Simulation summary

Si replacing C at the Si-core 90-degree Shockley partial dislocation in the basal plane of SiC (P6_3mc, hexagonal) (4H polytype, Burgers vector 1/3⟨1-100⟩, line along ⟨11-20⟩, glide plane (0001), core structure: glide set, with the double-period reconstruction, one defect per 12.3 Å of line) was studied in HSE06 on r2SCAN geometries (remark: the same calculation in r2SCAN missed its lab check in Si), where its binding energy to the dislocation (positive = attractive) at a Fermi level 0.6 eV above the VBM equals 2.40 eV and its binding energy to the dislocation (positive = attractive) at a Fermi level 2.91 eV above the VBM equals 2.36 eV.
Within r2SCAN meta-GGA, Zr on Si's site at the 90° Shockley partial in Si (Fd-3m) (Burgers vector 1/6⟨112⟩, line along ⟨110⟩, glide plane (111), core structure: glide set, with the double-period reconstruction, one defect per 15.4 Å of line) (remark: this method missed its lab check) is found to have a defect–dislocation interaction energy at defect charge q = 0, with attraction counted as positive of 1.49 eV.
V_As at the perfect screw dislocation core in GaAs (F-43m, cubic) (Burgers vector 1/2⟨110⟩, line along ⟨110⟩, core structure: glide set, reconstructed with a double period, one defect per 16.0 Å of line) was studied in HSE06 on r2SCAN geometries (remark: the same calculation in r2SCAN missed its lab check in Si), where its binding energy to the dislocation (positive = attractive) at a Fermi level 0.17 eV above the VBM equals 1.78 eV and its binding energy to the dislocation (positive = attractive) at a Fermi level 1.16 eV above the VBM equals 2.32 eV.